1. the reaction cyclo[C(CHCHO)CHCHCHCH]* → cyclo[C(CHCH)CHCHCHCH]* + O* on Rh(100): rev-vdW-DF2 O-C distance in the transition state (breaking bond) 2.05 Å, magnitude of the transition state's imaginary frequency (rigid slab) 381 cm-1, net Bader charge on the adsorbate in the transition state -0.86 e, zero-point correction to the forward barrier -0.07 eV